| formula | symmetry | functional | result |
|---|---|---|---|
| hexagonal La2Ga3Si | P-6m2, No. 187 | r2SCAN | average volume of lanthanum atoms by Bader partitioning 23.8 Å3; average volume of gallium atoms by Bader partitioning 22.4 Å3; average volume of silicon atoms by Bader partitioning 24.3 Å3 |
| Mg2Ga | P-62c | r2SCAN | average volume of magnesium atoms by Bader partitioning 7.7 Å3; average volume of gallium atoms by Bader partitioning 43.6 Å3 |